Simulation summary

## CdHgZn6Se8 (P3m1, no. 156)
PET-MAD-S 1.6 (machine-learned potential) results
K_0: 56 GPa